Computed values

We ran PET-OMAD-S (machine-learned potential) on rhombohedral Cd5 S1 Se2 Te2 (R3m) and found that its cell volume per atom is 23.6 A^3/atom.